DFT results

Compound; Space group; Case; Method; Remark; Result
β-Si3N4(0001) with 6.0 NH2 and 6.0 NH per nm²; -; "etch step (*N)SiF3 + H(g) → *N• + SiHF3(g) (H• breaking the last Si-N back bond, from the Si side; once the site has reacted with 2 HF), 1.50 nm² cell"; HSE06-D3(BJ)//r2SCAN+rVV10 with a ωB97M-V cluster correction; not checked against measurements; "adsorption energy before reaction (negative if bound) 0.04 eV; reaction energy (from the separated reactants to the separated products) 0.92 eV; reaction energy (from the separated reactants to the adsorbed products, before desorption) 0.60 eV; desorption energy of the gaseous product 0.32 eV"
C2H6 adsorbed on hydroxylated β-Ga2O3(010), with 5.8 terminal OH and 5.8 bridging OH per nm²; -; coverage 0.73 per nm², intact; HSE06-D3//r2SCAN+rVV10; not checked against measurements; adsorption energy (negative if bound) -0.33 eV
amorphous In-Ga-Zn oxide (In:Ga:Zn = 4:1:1); -; "O atom (bonded to 3 In; to 3 In and 1 Zn without the defect; 2.77 Å from the defect) at two interstitial H from a split H2 (charge 0; as one H on metal and a hydroxyl; the metals nearest to either H are In at 1.8 Å, In at 2.6 Å, In at 2.6 Å, In at 2.6 Å and In at 2.7 Å)"; HSE06 on r2SCAN geometries; "such values missed their lab check; a learned potential made the glass"; quadrupole coupling C_Q of ¹⁷O 5.26 MHz
the reaction CHCC* → CCC* + H* on Al/Ru-terminated RuAl(110); -; -; rev-vdW-DF2; this method missed its lab check; activation barrier from the adsorbed reactant 0.91 eV
h-boron nitride; -; Mg_B–N_B pair, at the measured lattice, charge 0, C1 symmetry, atom: the defect's N, with 3 N as neighbours; DFT-PBEsol; -; single-atom (Einstein) wavenumber (stiffest axis, with all other atoms held) 1105 cm-1
gas-phase ligand exchange NiCl2 + Al(N(CH3)2)3 → Ni(N(CH3)2)Cl + Al(N(CH3)2)2Cl; -; -; r2SCAN-D4//ωB97X-D3(BJ); not checked against measurements; reaction enthalpy at 298 K -33.9 kJ/mol
α-Al2O3; R-3c; C on O's site next to Ca on Al's site, charge -1, spin 1, about C1 symmetry, nucleus: O with 4 Al at 1.85 to 1.97 Å, 2.66 Å from the atom with the most spin; r2SCAN on HSE06 geometries; -; "quadrupole coupling eQVzz/h of ¹⁷O 2.04 MHz; net spin on the atom (in its Voronoi cell) 0.047 electrons"
(Ca, Hf) co-doped layered hexagonal Al0.67Sc0.33N with 8.33% Ca and 8.33% Hf on the cation sites, layers held flat; -; zero external stress, random alloy modelled by one Al24Sc16Hf4Ca4N48 SQS; r2SCAN+rVV10; -; "effective coordination number of Al 4.3; mean bond length of Al 1.986 Å; effective coordination number of Sc 4.8; mean bond length of Sc 2.131 Å; effective coordination number of Hf 4.8; mean bond length of Hf 2.110 Å"
reaction Zr(CH3CH(CH2)CH3)Cl3* → Zr(CH3C(CH2)CH3)Cl3* + H* on Al-terminated D023-ZrAl3(110); -; -; rev-vdW-DF2; "this method missed its lab check; the barrier may be too low, as DFT didn't follow the whole path"; activation barrier from the adsorbed reactant 0.48 eV
Mg solute at the Σ9(114)[1-10] STGB in fcc Cu; -; 1.08 nm² per solute atom; DFT-PBEsol; only its sign in r2SCAN was checked against measurements; Rice-Wang change in the work of separation per solute atom (negative if embrittling) (solute at its most stable site on either fracture surface) -0.32 eV
the reactant complex of the gas-phase abstraction Rh(MeCp)(chd) + NH2 → Rh(cyclo[C(CH2)CHCHCHCH])(chd) + NH3; -; "doublet; chd: 1,3-cyclohexadiene"; PBE0-D3(BJ)//ωB97X-D3(BJ); not checked against measurements; enthalpy at 298 K relative to the separated reactants -0.8 kJ/mol
amorphous 1:2:1 indium-gallium-zinc oxide; -; O atom (bonded to 1 In, 1 Ga and 2 Zn at 1.97 to 2.22 Å), sample 8, generated by quenching, no defect introduced; DFT-r2SCAN; "such values missed their lab check; a learned potential made the glass"; "quadrupole coupling C_Q of ¹⁷O 2.45 MHz; field-gradient asymmetry η 0.05"